Calculated properties

Formula  Space group  System  Theory  Remark  Result
baddeleyite (ZrO₂)  -  point defect Nᵢ, spin state with total moment 1 μB for defect charge 0 and 0 μB for defect charge -1, metastable form of the defect at charge 0  DD-r²SCAN  one charge is never the lowest (negative U); such values missed their lab check  emission FWHM at 0 K for electron capture in charge state 0 0.57 eV
monoclinic HfO₂  -  (La_Hf + Cuᵢ) complex, spin state with total moment 0 μB for defect charge +2 and 1 μB for defect charge +1, metastable form of the defect at charge +1  r2SCAN  such values missed their lab check  emission FWHM at 0 K for electron capture in charge state +2 0.54 eV
4H-SiC  -  (N_C + O_C) complex, C(h)–C(h) pair, M = 0 μB (q = +3), M = 1 μB (q = +2)  HSE06  the pair isn't bound at some charges; such values missed their lab check  emission FWHM at 0 K for hole capture in charge state +2 0.40 eV
cubic Y₂O₃  -  point defect Sb_Y, Y site with O coordination number 6 and average bond distance 2.28 Å, supercell moment 1 μB for charge -1, 0 μB for charge -2  HISS  one charge is never the lowest (negative U); the host also self-traps holes; such values missed their lab check  emission FWHM at 0 K for hole capture in charge state -2 0.47 eV
w-AlN  -  point defect Mn_Al, spin magnetic moments of 3 and 4 μB in charge states +1 and 0, respectively  HSE06  such values missed their lab check  emission FWHM at 0 K for electron capture in charge state +1 0.64 eV
alpha-Al₂O₃  R-3c, rhombohedral  point defect Hg_Al, spin magnetic moments of 1 and 2 μB in charge states +2 and +1, respectively  DD-r²SCAN  such values missed their lab check  emission FWHM at 0 K for electron capture in charge state +2 0.72 eV
alpha-GaN  -  point defect Feᵢ, spin magnetic moments of 4 and 3 μB in charge states +2 and +1, respectively  DD-r²SCAN  such values missed their lab check  emission FWHM at 0 K for electron capture in charge state +2 0.43 eV; emission FWHM at 0 K for hole capture in charge state +1 0.39 eV
diamond cubic Si  Fd-3m, cubic  (Al_Si + Feᵢ) complex, spin magnetic moments of 4 and 3 μB in charge states +1 and 0, respectively  HSE06  such values missed their lab check  emission FWHM at 0 K for electron capture in charge state +1 0.10 eV